vacant Si site near the boundary between HfSiO4 and a Si(001) substrate, 0.4 Å into the Si from interface 1, the upper (001) face of Si against HfSiO4, at a site bonded to 2 O + 2 Si | HSE (remark: one site in one model; shallow levels aren't counted; includes a wider rearrangement of the stack) | charge state stable for all Fermi levels in the Si band gap 0.00 e
N dangling bond (backed by two Si) with added OH near the interface of nitrided SiO2 on Si(001), a-SiO2 side of interface 2, d = 2.0 Å | r²SCAN (remark: one site in one model; shallow levels aren't counted; a lower structure may be missing) | charge state stable for all Fermi levels in the Si band gap 0.00 e